Simulation summary

At the harmonic transition-state theory on r2SCAN+rVV10//rev-vdW-DF2 level, the elementary step HCOOH* → CHOH* + O* on CH2CHCHCH2-covered Ru(0001) with 2.0 preadsorbed CH2CHCHCH2 per nm² (1.02 nm² cell) (remark: the same calculation in rev-vdW-DF2 missed its lab check on clean surfaces' barriers; an adsorbed state may be short-lived) shows a common logarithm of the rate constant of the back reaction in s⁻¹ per site, at 300 °C and unit coverages of 1.7.

At the harmonic transition-state theory on RPBE//rev-vdW-DF2 level, the bond-breaking step HCHO* → HCO* + H* on fluorine-precovered rhodium (111), 11.9 F nm⁻² (1.01 nm² cell) (remark: an adsorbed state may be short-lived; the barrier may be too high, as the path starts above the reactants' lowest state; only an estimate, as no saddle converged) shows a common logarithm of the rate constant of the back reaction in s⁻¹ per site, at 300 °C and unit coverages of 12.3.